DFT results

formula & system & theory & remark & quadrupolar coupling C_Q(²H) [MHz] & EFG asymmetry parameter η \\
\hline
amorphous In-Zn oxide (In:Zn = 2:1) & H atom (of a hydroxyl; nearest O at 0.989 and 1.77 Å; its O has In at 2.07 Å (which has 5 O), In at 2.15 Å (6 O)) at interstitial H (charge +1; as a hydroxyl; nearest metals Zn at 2.4 Å, In at 2.6 Å, In at 2.7 Å, In at 2.7 Å and Zn at 3.0 Å) & r2SCAN meta-GGA & such values missed their lab check, which had only other elements; a learned potential made the glass; includes a lasting rearrangement of the glass & 0.218 & 0.07 \\